DFT results

Calculations on interstitial H in amorphous InGaZnO4 (mean over samples) with HSE06 (relaxed in HSE06) + transition-state theory with r2SCAN prefactors (remark: a learned potential made the glass; the activation energy is too high, to judge by measurements) yield a log10 of the defect's diffusivity in cm²/s (charge +1, at 100 °C) of -19.0, a log10 of the defect's diffusivity in cm²/s (charge +1, at 200 °C) of -15.2, a log10 of the defect's diffusivity in cm²/s (charge +1, at 300 °C) of -12.8 and a log10 of the defect's diffusivity in cm²/s (charge +1, at 400 °C) of -11.1. Calculations on interstitial H in amorphous Ga2O3 (180-atom sample no. 6) with HSE06 + transition-state theory with r2SCAN prefactors (remark: a learned potential made the glass; the activation energy is too high, to judge by measurements) yield a log10 of the defect's diffusivity in cm²/s (charge +1, at 100 °C) of -23.2, a log10 of the defect's diffusivity in cm²/s (charge +1, at 200 °C) of -18.7, a log10 of the defect's diffusivity in cm²/s (charge +1, at 300 °C) of -15.8 and a log10 of the defect's diffusivity in cm²/s (charge +1, at 400 °C) of -13.7. Calculations on H at an interstitial site in amorphous In-Ga-Zn oxide (In:Ga:Zn = 1:2:1 at. ratio) (171-atom supercell, sample 8) with DD-PBE0 + transition-state theory with r2SCAN prefactors (remark: a learned potential made the glass; the activation energy is too high, to judge by measurements) yield a log10 of the defect's diffusivity in cm²/s (at 100 °C, Fermi level at the conduction band minimum, with trapping at charge -1) of -31.3, a log10 of the defect's diffusivity in cm²/s (at 200 °C, Fermi level at the conduction band minimum, with trapping at charge -1) of -24.9, a log10 of the defect's diffusivity in cm²/s (at 300 °C, Fermi level at the conduction band minimum, with trapping at charge -1) of -20.7 and a log10 of the defect's diffusivity in cm²/s (at 400 °C, Fermi level at the conduction band minimum, with trapping at charge -1) of -17.7. Calculations on H at an interstitial site in amorphous In-Ga-Zn oxide (In:Ga:Zn = 1:1:4 at. ratio) (156-atom supercell, sample 3) with r2SCAN + transition-state theory (remark: a learned potential made the glass; the activation energy is too high, to judge by measurements) yield a log10 of the defect's diffusivity in cm²/s (charge +1, at 100 °C) of -16.6, a log10 of the defect's diffusivity in cm²/s (charge +1, at 200 °C) of -13.5, a log10 of the defect's diffusivity in cm²/s (charge +1, at 300 °C) of -11.5 and a log10 of the defect's diffusivity in cm²/s (charge +1, at 400 °C) of -10.1. Calculations on an O vacancy in amorphous Ga-Zn oxide (Ga:Zn = 1:1) (162-atom sample no. 3) with DD-PBE0 + transition-state theory with r2SCAN prefactors (remark: a learned potential made the glass; not checked against measurements) yield a log10 of the defect's diffusivity in cm²/s (at 100 °C, Fermi level at the conduction band minimum, with trapping at charge 0) of -40.6, a log10 of the defect's diffusivity in cm²/s (at 200 °C, Fermi level at the conduction band minimum, with trapping at charge 0) of -31.8, a log10 of the defect's diffusivity in cm²/s (at 300 °C, Fermi level at the conduction band minimum, with trapping at charge 0) of -26.1 and a log10 of the defect's diffusivity in cm²/s (at 400 °C, Fermi level at the conduction band minimum, with trapping at charge 0) of -22.1. Calculations on H interstitial in an amorphous In-Zn mixed oxide (In:Zn = 1:3 by moles of metal) (153-atom supercell, sample 3) with DD-PBE0 + transition-state theory with r2SCAN prefactors (remark: a learned potential made the glass; the activation energy is too high, to judge by measurements) yield a log10 of the defect's diffusivity in cm²/s (charge +1, at 100 °C) of -21.0, a log10 of the defect's diffusivity in cm²/s (charge +1, at 200 °C) of -16.8, a log10 of the defect's diffusivity in cm²/s (charge +1, at 300 °C) of -14.0 and a log10 of the defect's diffusivity in cm²/s (charge +1, at 400 °C) of -12.1. Calculations on an O vacancy in amorphous In-Ga-Zn oxide (In:Ga:Zn = 5:1:3) (168-atom sample no. 3) with HSE06 (relaxed in HSE06) + transition-state theory with r2SCAN prefactors (remark: a learned potential made the glass; not checked against measurements) yield a log10 of the defect's diffusivity in cm²/s (charge +2, at 100 °C) of -21.8, a log10 of the defect's diffusivity in cm²/s (charge +2, at 200 °C) of -17.3, a log10 of the defect's diffusivity in cm²/s (charge +2, at 300 °C) of -14.3 and a log10 of the defect's diffusivity in cm²/s (charge +2, at 400 °C) of -12.3. With HSE06 + transition-state theory with r2SCAN prefactors, we obtain for V_O in amorphous In-Zn-O (In:Zn = 1:5 at. ratio) (150-atom supercell, sample 5) (remark: a learned potential made the glass; not checked against measurements; the highest saddle's energy is only estimated) a log10 of the defect's diffusivity in cm²/s (at 100 °C, Fermi level at the conduction band minimum, with trapping at charge 0) of -18.7, a log10 of the defect's diffusivity in cm²/s (at 200 °C, Fermi level at the conduction band minimum, with trapping at charge 0) of -14.8, a log10 of the defect's diffusivity in cm²/s (at 300 °C, Fermi level at the conduction band minimum, with trapping at charge 0) of -12.3 and a log10 of the defect's diffusivity in cm²/s (at 400 °C, Fermi level at the conduction band minimum, with trapping at charge 0) of -10.6. Calculations on H interstitial in an amorphous In-Zn mixed oxide (In:Zn = 5:1 by moles of metal) (174-atom supercell, sample 4) with r2SCAN + transition-state theory (remark: a learned potential made the glass; the activation energy is too high, to judge by measurements) yield a log10 of the defect's diffusivity in cm²/s (charge +1, at 100 °C) of -18.9, a log10 of the defect's diffusivity in cm²/s (charge +1, at 200 °C) of -15.3, a log10 of the defect's diffusivity in cm²/s (charge +1, at 300 °C) of -12.9 and a log10 of the defect's diffusivity in cm²/s (charge +1, at 400 °C) of -11.2. Calculations on H at an interstitial site in amorphous In-Ga-Zn oxide (In:Ga:Zn = 5:1:6 at. ratio) (162-atom supercell, sample 7) with HISS + transition-state theory with r2SCAN prefactors (remark: a learned potential made the glass; the activation energy is too high, to judge by measurements) yield a log10 of the defect's diffusivity in cm²/s (charge +1, at 100 °C) of -19.0, a log10 of the defect's diffusivity in cm²/s (charge +1, at 200 °C) of -15.2, a log10 of the defect's diffusivity in cm²/s (charge +1, at 300 °C) of -12.6 and a log10 of the defect's diffusivity in cm²/s (charge +1, at 400 °C) of -10.9. Calculations on an O vacancy in amorphous In-Ga-Zn oxide (In:Ga:Zn = 2:3:1) (174-atom sample no. 5) with r2SCAN + transition-state theory (remark: a learned potential made the glass; not checked against measurements) yield a log10 of the defect's diffusivity in cm²/s (at 100 °C, Fermi level at the conduction band minimum, with trapping at charge 0) of -19.9, a log10 of the defect's diffusivity in cm²/s (at 200 °C, Fermi level at the conduction band minimum, with trapping at charge 0) of -16.1, a log10 of the defect's diffusivity in cm²/s (at 300 °C, Fermi level at the conduction band minimum, with trapping at charge 0) of -13.6 and a log10 of the defect's diffusivity in cm²/s (at 400 °C, Fermi level at the conduction band minimum, with trapping at charge 0) of -11.9. Calculations on H interstitial in an amorphous In-Zn mixed oxide (In:Zn = 2:1 by moles of metal) (168-atom supercell, sample 1) with r2SCAN + transition-state theory (remark: a learned potential made the glass; the activation energy is too high, to judge by measurements) yield a log10 of the defect's diffusivity in cm²/s (charge +1, at 100 °C) of -16.9, a log10 of the defect's diffusivity in cm²/s (charge +1, at 200 °C) of -13.5, a log10 of the defect's diffusivity in cm²/s (charge +1, at 300 °C) of -11.4 and a log10 of the defect's diffusivity in cm²/s (charge +1, at 400 °C) of -9.9.